Computed values

Within r2SCAN meta-GGA, intermetallic Ca2LaZn6 (space group P6/mmm) is found to have an ε′(633 nm) of -14 and an ε″(633 nm) of 7.8.
Sc6Al2CO (space group Fm-3m) was studied in r2SCAN meta-GGA, where its enthalpy of formation equals -1.17 eV atom⁻¹.
Within r2SCAN meta-GGA, lanthanum technetium aluminum boride (LaTc2Al2B) (space group P4/mmm) is found to have a free-carrier plasma frequency of 3.20 eV, a square root of the mean-square Fermi velocity of 3.57 ×10⁵ m/s, a bulk resistivity × electron mean free path of 19.0 ×10⁻¹⁶ Ω m², a smallest intraband plasma frequency of 3.14 eV, a Drude plasma energy (maximum over directions) of 3.23 eV and a ρλ product along the best axis of 17.1 ×10⁻¹⁶ Ω m².
Within r2SCAN meta-GGA, Zn2P2O7 (space group C2) is found to have an electron density-of-states effective mass of 0.53 mₑ, an effective density of states in the conduction band at 300 K of 9.8e+18 per cm³, an energy separation to the next conduction band of 3.07 eV, a m_h of 3.9 mₑ, a density of states effective mass of holes of 8.0 mₑ and a N_v at 300 K of 5.7e+20 per cm³.
Within r2SCAN meta-GGA, intermetallic Hf2CrAl3 (space group P6_3/mmc) is found to have a resistivity–mean free path product along the worst axis of 26.7 ×10⁻¹⁶ Ω m² and a current spin polarization of 8 %.
indium rhodium bromide (InRhBr6) (space group C2) was studied in r2SCAN+rVV10, where its electron band mass equals 2.10 mₑ.
C20H14BrClN2O2 (space group P-1) was studied in r2SCAN+rVV10 shifted to the HSE06 gap, where its long-wavelength refractive index equals 1.88, its high-frequency relative permittivity equals 3.52, its real part of the complex refractive index at 589 nm equals 1.97, its long-wavelength Δn equals 0.452, its Δn(589 nm) equals 0.578 and its Abbe number (ν_d) equals 11.
DyNi4Cd (space group F-43m) was studied in r2SCAN meta-GGA, where its volume per atom equals 14.0 Å^3/atom.
C13H15NO (space group P-1) was studied in r2SCAN+rVV10, where its number of 2p electrons per nitrogen atom in filled states equals 3.7 and its centroid of the occupied N 2p PDOS (E_VBM = 0) equals -5.95 eV.
Within r2SCAN+U, copper cobalt oxide (CuCo5O8) (space group R-3m) is found to have a mean net atomic charge of Cu from Bader analysis of 1.42 e, a mean net atomic charge of Co from Bader analysis of 1.46 e and a mean net atomic charge of O from Bader analysis of -1.09 e.
Within r2SCAN+rVV10, yttrium palladium telluride (Y2PdTe) (space group R3m) is found to have an imaginary part of the interband dielectric function at 3 eV of 11 and an imaginary part of the interband dielectric function at 5 eV of 10.
Within r2SCAN+U+rVV10, KCu2Cl4 (space group Fddd) is found to have an enthalpy of formation of -1.11 eV atom⁻¹.
HgPu(PO4)2 (space group C2/m) was studied in r2SCAN+U, where its ΔE_hull equals 0.0 meV atom⁻¹ and its mass per unit volume equals 5.59 g/cc.
Within r2SCAN+rVV10, magnesium tin antimonide (MgSnSb) (space group Cm) is found to have a Bader volume averaged over Mg sites of 8.3 Å3, a Bader volume averaged over Sn sites of 34.3 Å3 and a Bader volume averaged over Sb sites of 53.1 Å3.
Within r2SCAN meta-GGA, the 121Sb Mössbauer spectrum of Hf4SnSb7 (space group Pm) is found to have an average Mössbauer isomer shift (IS) referenced to InSb of 0.13 mm/s.
Within r2SCAN meta-GGA, intermetallic La2Au4ZnAl3 (space group P-4m2) is found to have a Bader volume averaged over La sites of 22.4 Å3, a Bader volume averaged over Au sites of 30.2 Å3, a Bader volume averaged over Zn sites of 14.9 Å3 and a Bader volume averaged over Al sites of 9.2 Å3.